Calculated properties

Al2GaSb3 (space group No. 119), at 1.5 GPa / PET-OMat-S (machine-learned potential) / lowest q = 0 optical phonon frequency ν_opt (minus sign if imaginary) 57.02 cm^-1 / orientation-averaged phonon thermal conductivity at room temperature 30.80 W/(m K) / κ_L (⊥ c, 300 K) 33.28 W/(m K) / average κ_L at room temperature (isotopically pure) 31.35 W/(m K)
SnPd2Ca (space group No. 166), +4.5% uniaxial strain along [1-100] / WC / density of states N(E) averaged over approximately E_F ± 0.2 eV 0.504 states/eV per atom / mean Fermi velocity ⟨v_F⟩ 6.965 10⁵ m/s
RuWTa2 (space group No. 225) / PBEsol (remark: without LO-TO splitting) / highest-frequency Γ mode without LO–TO splitting 207 cm^-1
GaAgLaCa (space group No. 216) / PET-OMat-S (machine-learned potential) / Voigt–Reuss–Hill shear modulus 21.58 GPa / Hill-averaged Young's modulus 56.00 GPa / C11 65.37 GPa / C12 36.34 GPa / C44 28.16 GPa / polycrystalline Poisson's ratio ν (Hill average) 0.297
Al4P2AsSb (space group I-4) / GFN1-xTB (tight binding) / C44 43.71 GPa / polycrystalline Poisson's ratio ν (Hill average) 0.307 / empirically predicted hardness H_V 4.751 GPa / speed of sound (longitudinal, polycrystalline) 5.734 km s⁻¹ / polycrystalline transverse sound velocity 3.024 km s⁻¹ / Debye temperature (elastic) 358.6 K
Sc2Se2Te (space group No. 71) / LDA (remark: without LO-TO splitting) / highest-frequency Γ mode without LO–TO splitting 258 cm^-1
TaNbAsP (space group Pmm2), -1% biaxial strain in the (001) plane / r2SCAN / maximum distance from Ta to its first-shell neighbors 2.609 Å / strain perpendicular to the (001) plane 0.939 %
Cd2Cs2SSe2 (space group No. 12), on the lattice of Rb2Cd2SSe2 / r2SCAN (remark: without LO-TO splitting) / highest-frequency Γ mode without LO–TO splitting 347 cm^-1
In3TlH4S4 (space group No. 1) / rVV10 / conduction-band effective mass 0.29 m_e
Ni3C (space group No. 167) / r2SCAN (remark: without LO-TO splitting) / highest-frequency Γ mode without LO–TO splitting 686 cm^-1
La2CaTe3 (space group No. 164), +1.8% shear strain between [0001] and [1-100] / AM05 / density of states N(E) averaged over approximately E_F ± 0.2 eV 0.439 states/eV per atom / strain-induced change in total energy 1.481 meV per atom / shear stress 0.803 GPa
B3P2Sb (space group No. 115) / PBEsol / volume 13.5 A^3/atom
RbKCdO2 (space group I4mm) / LDA / volume 21.0 A^3/atom
Pt5InGe (space group P4/mmm) / PBEsol / B_0 218 GPa
PtHf2Si2 (space group No. 71) / LDA / density of states N(E) averaged over approximately E_F ± 0.2 eV 0.491 states/eV per atom
Al3Co2 (space group No. 139) / rMGGAC / computed energy band gap 0.00 eV
AgGa2SbSe2 (space group I-4m2) / PBEsol (remark: without LO-TO splitting) / highest-frequency Γ mode without LO–TO splitting 240 cm^-1
Sc3Na2CsSe6 (space group No. 8) / PET-OMat-S (machine-learned potential) (remark: without LO-TO splitting) / highest-frequency Γ mode without LO–TO splitting 272 cm^-1
AuSb (space group No. 63) / PBEsol / λ 0.458 / electron MFP at room temperature 10.05 nm
Sn3Mg4GeAs8 (space group No. 1) / PET-OMAD-S (machine-learned potential) / Voigt–Reuss–Hill shear modulus 20.91 GPa / Hill-averaged Young's modulus 54.95 GPa / polycrystalline Poisson's ratio ν (Hill average) 0.314 / speed of sound (longitudinal, polycrystalline) 4.209 km s⁻¹ / polycrystalline transverse sound velocity 2.193 km s⁻¹ / Debye temperature (elastic) 244.0 K
GaAl3InCuO8 (space group No. 160) / MACE-MPA-0 (machine-learned potential) / volume 10.5 A^3/atom
InGeCrF6 (space group P3), -0.75% uniaxial strain along [11-20] / LDA / largest on-site spin moment 2.697 μB
PbTe (space group No. 136), on the lattice of HgTe / LDA / lowest q = 0 optical phonon frequency ν_opt (minus sign if imaginary) -62.58 cm^-1
Nb4Ti4Se3S (space group No. 107) / vdW-DF-cx (remark: doubtful: it includes the strain energy of another functional's geometry) / formation energy -0.84 eV per atom